First-principles data

Ir(111), with a quarter layer of O in fcc hollows (2×2), surface Ir atom (bonded to 9 Ir, and to Cl of the adsorbate; 1.2 Å below the adsorbate-free surface's top heavy atom; one of 3 alike) beside reacted SnCl4 (split into ClSn (on Ir) and 3 × Cl (on Ir)), coverage 0.98 per nm² / r²SCAN ΔSCF on r²SCAN+rVV10 geometries (remark: its lab check passed, but had no case like this; other products may be lower) / Ir 4f7/2 binding energy (referenced to the Fermi level, calibrated to one measured line): 60.50 eV / ΔBE(Ir 4f7/2) vs. the substrate peak: -0.31 eV / initial-state term of ΔEB(Ir 4f7/2) relative to the substrate line: -0.39 eV / screening component of the substrate-referenced iridium 4f7/2 binding-energy shift: 0.08 eV